| Compound | Space group | System | Functional | Remark | Result |
|---|---|---|---|---|---|
| Cu self-adatom on fcc Cu(210) | - | in a larger supercell of 180 lattice sites, no surface reconstruction | DFT (r2SCAN) | this method missed its lab check; this ideal face wouldn't be stable in equilibrium | E$_m$ (∥ [001]) 0.73 eV; hopping barrier across [001] 0.88 eV |
| β-Si$_3$N$_4$ | - | Br diffusing interstitially, path: the lowest for long-range travel along one line, charge +1 | hybrid DFT (HSE06) | not checked against measurements | migration barrier 0.43 eV; volume of migration, defined as +∂E$_m$/∂p -1.5 Å^3; rate of change of the diffusion barrier with equibiaxial tensile strain in the (001) plane 44 meV/%; (∂E$_m$/∂ε)_min over orientations, uniaxial stress along [100], tension positive -114 meV/%; largest (most positive) strain coefficient of the migration energy among orientations, under uniaxial tension along [100] 122 meV/% |
| Mo | No. 229 | v$_{Mo}$-mediated Cr$_{Mo}$ diffusion, path: the lowest for long-range travel | RPBE | - | migration barrier 1.19 eV |
| NiSi | No. 62 | Au diffusing by the vacancy mechanism, Si-substitutional, in a pair with V_Si, axes chosen so that c > a > b | DFT (r2SCAN) | not checked against measurements; activation energies built on it missed their lab check | E$_m$ along [010] 1.30 eV; E$_m$ (3D), upper bound 1.50 eV; highest transition-state energy among the impurity hops, referenced to the ground-state impurity–vacancy complex 0.26 eV |
| HfN | No. 225 | Ti diffusing interstitially | HSE06 on r2SCAN geometries | not checked against measurements; a hybrid on so coarse a k-mesh is unreliable in a metal | migration barrier in all three dimensions 0.76 eV |
| Al$_2$Cu | No. 140 | Ti diffusing by the vacancy mechanism, on the Al sublattice, in a pair with one Al vacancy | RPBE on r2SCAN geometries | not checked against measurements; activation energies built on it missed their lab check | E$_m$ in the (110) plane 1.33 eV; E$_m$ (3D), upper bound 2.36 eV; highest transition-state energy among the impurity hops, referenced to the ground-state impurity–vacancy complex 1.29 eV |
| bcc W(310) surface vacancy | - | bulk-truncated surface | RPBE | the same calculation in r2SCAN missed its lab check on pure metals' adatoms | E$_m$ (∥ [001]) 1.95 eV; sum of the formation and migration energies for diffusion along [001] 2.18 eV; hopping barrier across [001] 2.56 eV; diffusion activation energy (formation + migration) across [001] 2.78 eV |
| AlTiN$_2$ | No. 141 | Si diffusing interstitially, alloy with an ordered atomic arrangement | optB86b-vdW on r2SCAN geometries | not checked against measurements; a lower, disordered structure isn't counted | E$_m$ along [100] 1.28 eV; migration barrier in all three dimensions 1.30 eV; dissolution energy of Si at the rate-limiting saddle point (reference: bulk silicon) 10.19 eV |